Calculated properties

1. thermal ALD of Ru on Ru(0001) from Ru(cymene)(chd), then O2, then H2, doses: 10 Pa for 2 s then 100 Pa for 10 s then 100 Pa for 10 s, with 5 s purges, chd: 1,3-cyclohexadiene, cymene: p-cymene: a mean-field microkinetic model on r²SCAN+rVV10//rev-vdW-DF2 (worse than guessing on published processes) (remark: this model missed its lab check; the model has no sink for the precursor's carbon, so any that stays limits growth; no growth of Ru, with solid RuO2 favoured; that may be false, as this functional puts deposition too far uphill) net growth per cycle (GPC) of Ru at 100 °C 0.00 atoms/nm²